DFT results

## fergusonite NbLuO4 (C2/c, monoclinic), +2% uniaxial strain along [010], other dimensions held
r²SCAN results
hole effective mass (harmonic mean over directions): 1.807 m_e
E_strain: 3.480 meV atom⁻¹
axial stress under uniaxial loading (tensile positive): 4.568 GPa

## Zr4Rh4SbAs3 (P-43m), -2.25% uniaxial strain along [001], other dimensions held
GGA-PBEsol results
hole effective mass (harmonic mean over directions): 0.383 m_e
E_strain: 7.493 meV atom⁻¹
axial stress under uniaxial loading (tensile positive): -5.643 GPa

## C4H16Cl6N2Pt (Immm), -2.4% uniaxial strain along [100]
r2SCAN+rVV10 results
remark: doubtful
hole effective mass (harmonic mean over directions): 4.795 m_e

## GaIn3Se3S (R3m, rhombohedral), +3.6% shear strain between [11-20] and [0001]
vdW-DF2 results
hole effective mass (harmonic mean over directions): 0.134 m_e

## PbH3Br (Cmc21), at 5 GPa
rVV10 results
hole effective mass (harmonic mean over directions): 0.695 m_e

## MnBr2 (P4/nbm, tetragonal)
LDA results
remark: doubtful
hole effective mass (harmonic mean over directions): 1.594 m_e

## rhodochrosite (MnCO3)
GGA-PBEsol results
remark: doubtful
hole effective mass (harmonic mean over directions): 3.134 m_e

## CdPb5Se3Te3 (P3m1, trigonal), -4.5% biaxial strain in the (11-20) plane
GLLB-SC results
hole effective mass (harmonic mean over directions): 0.256 m_e

## GeBr4 (I-42m, tetragonal)
HSE06+D3 results
remark: doubtful
hole effective mass (harmonic mean over directions): 2.111 m_e

## GeSi7 (Cm, monoclinic), +0.8% biaxial strain in the (010) plane
LDA results
hole effective mass (harmonic mean over directions): 0.198 m_e

## BiRb3As6Se12 (P-3, trigonal), on the lattice of K3BiAs6Se12
MS1 results
hole effective mass (harmonic mean over directions): 1.680 m_e

## C9H11ClN2O (P-1), at 2 GPa
SCAN+rVV10 results
remark: doubtful
hole effective mass (harmonic mean over directions): 1.636 m_e

## CdSc2S4 (Fd-3m, cubic)
GGA-PBEsol results
hole effective mass (harmonic mean over directions): 0.411 m_e

## BaAl2ZrO6 (P21/c)
GGA-PBEsol results
hole effective mass (harmonic mean over directions): 1.410 m_e

## Ga4In2SeS5 (Cm, monoclinic), +1.8% shear strain between [010] and [100]
rev-vdW-DF2 results
hole effective mass (harmonic mean over directions): 0.288 m_e
E_strain: 0.384 meV atom⁻¹
σ_shear: 0.283 GPa

## YAsO4 (P21/c)
GGA-PBEsol results
hole effective mass (harmonic mean over directions): 1.317 m_e
Hill-averaged shear modulus G_H: 95.36 GPa
polycrystalline Young's modulus (Hill): 241.4 GPa
Voigt-Reuss-Hill Poisson ratio ν_VRH: 0.266
isotropic aggregate V_P: 7.220 km s⁻¹